Calculated properties

BaInN (barium indium nitride) [#12] by r²SCAN+rVV10 → average atomic basin volume of barium from Bader analysis 28.9 Å3, average atomic basin volume of indium from Bader analysis 34.3 Å3, average atomic basin volume of nitrogen from Bader analysis 16.4 Å3
La2PdO5 (lanthanum palladium oxide) [#87] by r2SCAN → average atomic basin volume of lanthanum from Bader analysis 18.2 Å3, average atomic basin volume of palladium from Bader analysis 13.8 Å3, average atomic basin volume of oxygen from Bader analysis 14.1 Å3
Sr3Ac2N4 (strontium actinium nitride) [#12] by r2SCAN → average atomic basin volume of strontium from Bader analysis 19.3 Å3, average atomic basin volume of actinium from Bader analysis 30.7 Å3, average atomic basin volume of nitrogen from Bader analysis 20.5 Å3
MnCrV4O12 (manganese chromium vanadium oxide) [#1] by r²SCAN+U → average atomic basin volume of manganese from Bader analysis 9.7 Å3, average atomic basin volume of chromium from Bader analysis 7.8 Å3, average atomic basin volume of vanadium from Bader analysis 7.6 Å3, average atomic basin volume of oxygen from Bader analysis 15.8 Å3
Ni2SbTe3 [#12] by r2SCAN → average atomic basin volume of nickel from Bader analysis 13.0 Å3, average atomic basin volume of antimony from Bader analysis 26.4 Å3, average atomic basin volume of tellurium from Bader analysis 28.3 Å3
intermetallic La2In5Sn [#55] by r2SCAN → average atomic basin volume of lanthanum from Bader analysis 23.7 Å3, average atomic basin volume of indium from Bader analysis 27.9 Å3, average atomic basin volume of tin from Bader analysis 30.9 Å3
intermetallic Zr3Fe2 [#123] by r2SCAN → average atomic basin volume of zirconium from Bader analysis 17.1 Å3, average atomic basin volume of iron from Bader analysis 18.4 Å3
intermetallic TiVMoZn [#99] by r2SCAN → average atomic basin volume of titanium from Bader analysis 10.8 Å3, average atomic basin volume of vanadium from Bader analysis 11.8 Å3, average atomic basin volume of molybdenum from Bader analysis 19.5 Å3, average atomic basin volume of zinc from Bader analysis 17.2 Å3
KCd4AsP2 [#166] by r²SCAN+rVV10 → average atomic basin volume of potassium from Bader analysis 20.8 Å3, average atomic basin volume of cadmium from Bader analysis 22.0 Å3, average atomic basin volume of arsenic from Bader analysis 28.0 Å3, average atomic basin volume of phosphorus from Bader analysis 30.3 Å3
intermetallic BaAl11 [#141] by r2SCAN → average atomic basin volume of barium from Bader analysis 25.4 Å3, average atomic basin volume of aluminum from Bader analysis 18.3 Å3
intermetallic Ba3MgIn [#63] by r2SCAN → average atomic basin volume of barium from Bader analysis 40.3 Å3, average atomic basin volume of magnesium from Bader analysis 46.5 Å3, average atomic basin volume of indium from Bader analysis 57.6 Å3
RbTlNpTe3 (rubidium thallium neptunium telluride) [#11] by r²SCAN+rVV10 → average atomic basin volume of rubidium from Bader analysis 29.6 Å3, average atomic basin volume of thallium from Bader analysis 29.9 Å3, average atomic basin volume of neptunium from Bader analysis 23.1 Å3, average atomic basin volume of tellurium from Bader analysis 47.3 Å3
intermetallic TaMo9 [#11] by r2SCAN → average atomic basin volume of tantalum from Bader analysis 15.0 Å3, average atomic basin volume of molybdenum from Bader analysis 15.9 Å3
intermetallic CaZn2 [#191] by r2SCAN → average atomic basin volume of calcium from Bader analysis 14.6 Å3, average atomic basin volume of zinc from Bader analysis 24.9 Å3
PdAgGa3 [C2/m] by r2SCAN → average atomic basin volume of palladium from Bader analysis 18.1 Å3, average atomic basin volume of silver from Bader analysis 19.8 Å3, average atomic basin volume of gallium from Bader analysis 15.8 Å3
CdIn4As4Se [R3m] by r²SCAN+rVV10 → average atomic basin volume of cadmium from Bader analysis 22.9 Å3, average atomic basin volume of indium from Bader analysis 23.3 Å3, average atomic basin volume of arsenic from Bader analysis 32.9 Å3, average atomic basin volume of selenium from Bader analysis 34.4 Å3